First-principles data

1. Zr5Tl (Cmmm): DFT-r2SCAN density of electronic states g(E) within roughly 0.2 eV on either side of the Fermi level 1.110 states/eV per atom